Formula & Space group & System & Method & Remark & Surface energy [J/m²] \\
\hline
VCr$_2$MnAl & R3m, no. 160 & (0001) surface plane & r²SCAN & may be polar & 2.44 \\
SnSb$_2$Te$_4$ & R3m, no. 160 & (0001) surface plane & r²SCAN+rVV10 & - & 0.17 \\
BaPbF6 & R-3 & (11-20) surface & r²SCAN & - & 0.26 \\
MoBeSi & Fdd2, no. 43 & (010) surface plane & PBEsol & - & 2.27 \\
Hg$_2$GeSe$_4$ & Fddd, no. 70 & (011) surface plane & r²SCAN+rVV10 & perhaps lowered by a distortion & 0.23 \\
TiSn5O12 & P-421m & (201) surface & r²SCAN & - & 1.44 \\
Ba3GeO & Pm-3m & (100) surface & r²SCAN+rVV10 & - & 0.71 \\
LiGeNbO$_5$ & P2$_1$/c, no. 14 & (11-1) surface plane & r²SCAN+rVV10 & - & 1.20 \\
Nb$_2$Se & P4/nmm, no. 129 & (001) surface plane & r²SCAN & - & 0.08 \\
V2W & Fd-3m & (210) surface & r²SCAN & - & 3.37 \\
Au3Sn2Sb & P63/mmc & (0001) surface & r²SCAN+rVV10 & - & 0.56 \\
Y3Zn2Al2Ge4As & R3m & (01-15) surface & r²SCAN & - & 0.88 \\
Ni$_2$In$_2$O$_7$ & Fd-3m, no. 227 & (211) surface plane, no spin & r²SCAN+U & may be polar & 1.94 \\
CsKIn2Sb8 & C2 & (101) surface & r²SCAN+rVV10 & - & 0.50 \\
RhGa3 & Cmcm & (111) surface & r²SCAN & - & 1.05 \\
Mg$_8$CuAg$_7$Sb$_8$ & C2, no. 5 & (20-1) surface plane & r²SCAN+rVV10 & - & 0.66 \\